{"compound": "gas-phase dissociation SiF(NMe2)2 → SiF(NMe2) + NMe2", "method": "CCSD(T)//ωB97X-D3(BJ)", "remark": "not checked against measurements", "D_0 [eV]": 1.90}
{"compound": "near-surface diffusion of atomic O into the Pt(111) slab", "system": "5 O adatoms per cell (10.6 per nm²), the least tightly bound one going from its lowest-energy adsorbed state to its lowest-energy absorbed state up to 2.15 Å deep, the rest staying on the surface", "method": "rev-vdW-DF2 + harmonic transition-state theory", "remark": "not checked against measurements; the layer reconstructs the surface, and other reconstructions may be lower", "decadic logarithm of the 200 °C rate coefficient in s⁻¹": -5.8, "decadic logarithm of the 300 °C rate coefficient in s⁻¹": -2.5, "decadic logarithm of the 400 °C rate coefficient in s⁻¹": -0.2}
{"compound": "Fe adatom on free-standing 1H-MoSe2 monolayer with a MoSe_6 vacancy, one Mo removed with all six nearest Se", "method": "r2SCAN+rVV10", "remark": "this method missed its lab check; the empty opening is metastable", "ΔE_TS for atom permeation, referenced to the gas-phase atom [eV]": -4.96, "transition-state energy of through-layer migration, bulk iron as reference [eV]": -0.08, "energy difference between the penetration transition state and an adatom on the pristine sheet, positive if the transition state is higher [eV]": -3.29}
{"compound": "gaseous GeMe2(vinyl)", "system": "name: dimethyl(vinyl)germanium", "method": "binary-encounter-Bethe (BEB) theory on G0W0 levels//ωB97X-D3(BJ)", "remark": "not checked against measurements", "total ionization cross section at an incident electron energy of 50 eV [Å²]": 15.5, "total ionization cross section at an incident electron energy of 70 eV [Å²]": 15.9, "total ionization cross section at an incident electron energy of 100 eV [Å²]": 15.1, "total ionization cross section at an incident electron energy of 200 eV [Å²]": 11.5, "total ionization cross section at an incident electron energy of 500 eV [Å²]": 6.56, "total ionization cross section at an incident electron energy of 1000 eV [Å²]": 3.93}